Task: estimate the hybrid DFT (HSE06) result for Mg on Hf's site next to Si on Hf's site in monoclinic HfO2 [P21/c].
Answer: E$_{b}$ (E$_{F}$ at midgap, > 0 is attractive) 0.60 eV